Simulation summary

With PET-MAD-S 1.6 (machine-learned potential), we obtain for KSrZrNbO6 (P4/nmm) a volume of 13.6 Å³ per atom.